Simulation summary

A hydrogen interstitial in cubic gallium(III) antimonide (net charge -1 e) was studied in PBEsol (remark: from a small supercell, whose images affect the defect strongly; the host's gap nearly or wholly closes in this functional), where its minimum principal value of the onsite force-constant tensor Φ_ii of the hydrogen atom equals 1.3 eV/Å², its on-site force constant of H along the intermediate principal axis equals 1.3 eV/Å² and its on-site IFC of H (stiffest axis) equals 8.7 eV/Å².

A hydrogen-on-antimony substitution in zincblende aluminium antimonide (neutral, H relaxed off-center, resembling a vacancy-interstitial pair) was studied in r2SCAN (remark: rough, as an atom is too loosely held to be harmonic), where its minimum principal value of the onsite force-constant tensor Φ_ii of the hydrogen atom equals 0.8 eV/Å², its on-site force constant of H along the intermediate principal axis equals 0.8 eV/Å² and its on-site IFC of H (stiffest axis) equals 11.5 eV/Å².